Formula & Symmetry & System & Theory & Remark & Result \\
\hline
GeSi5 & Cmc21 & neutral Si-on-Ge antisite, 36-atom cell, Ge-rich & GGA-PBEsol & doubtful: it includes the strain energy of another functional's geometry & defect formation enthalpy ΔH$_f$ -0.19 eV \\
Ta2NbSi6 & C222 & (001) surface, 6.6 Å film & GGA-PBE & - & workfunction 4.22 eV \\
Pb2SnGeCl8 & Pm & - & revTPSS & doubtful: it includes the strain energy of another functional's geometry & ΔH$_f$ -1.02 eV/atom \\
Ge1 N8 Si5 & I$\bar{4}$, No. 82 & neutral vacant silicon site (site 1 of 2), simulation box of 28 atoms & PBE+D3 & - & calculated largest energy gap near the Fermi level 2.967 eV; calculated highest occupied to lowest unoccupied eigenvalue gap 0.000 eV \\
PbCdTe2 & R-3m & (11-20) surface, 8.8 Å film & GGA-PBE & - & E$_{vac}$ − E$_{CBM}$ 4.17 eV \\
Bi1 Nb1 Te4 & Imma, No. 74 & (110) facet, t$_{film}$ = 11.4 Å & HSE & - & workfunction 5.11 eV \\
As1 Ga2 P1 & C2/m, No. 12 & (100) facet, t$_{film}$ = 13.1 Å & PBEsol+D3 & - & E$_{vac}$ − E$_{CBM}$ 4.46 eV \\
silicon carbide & C2/m, No. 12 & (100) facet, t$_{film}$ = 10.0 Å & r²SCAN & - & average nearest-neighbor distance ⟨d$_{NN}$⟩ 1.723 Å; film thickness t from the outermost nuclear positions 8.355 Å; shortest interatomic contact 1.547 Å \\
Si1 Sn1 & Cm, No. 8 & (010) facet, d$_{slab}$ = 6.3 Å, hydrogen termination & GGA-PBEsol & - & IP 4.67 eV \\
NiAs-type titanium monosulfide & - & (10$\bar{1}$0) facet, t$_{film}$ = 13.8 Å & GGA-PBEsol & - & workfunction 4.01 eV \\
Au4 Mn1 & I4/m, No. 87 & (110) facet, t$_{film}$ = 13.7 Å & r²SCAN & - & electronic density of states near the Fermi level (within about 0.2 eV) 0.314 states/eV per atom; spin polarisation in the vicinity of the Fermi level -15.14 %; highest spin magnetic moment among all atomic sites 4.222 μ_B \\
Ba1 Cl2 F2 Sr1 & Imma, No. 74 & - & SevenNet-l3i5+D3(BJ) (machine-learned potential) & - & average volume per atom 21.8 Å3/atom \\
S2 Se2 Sn1 W1 & P$\bar{6}$m2, No. 187 & - & rVV10 & - & average volume per atom 22.2 Å3/atom \\
Na3BSe3 & C2/c & - & DFT-LDA & - & electron effective mass 1.32 m₀ \\
Bi2 Mn1 Te4 & R$\bar{3}$m, No. 166 & neutral bismuth on the tellurium site (next to 3 Bi), 28-atom supercell, elemental reference states & PET-OMat-S (machine-learned potential) & doubtful: it includes the strain energy of another functional's geometry & defect formation enthalpy ΔH$_f$ 0.44 eV \\
monoclinic cobalt monogermanide & C2/m, No. 12 & - & PET-OMat-S (machine-learned potential) & - & ΔH$_f$ -0.22 eV/atom \\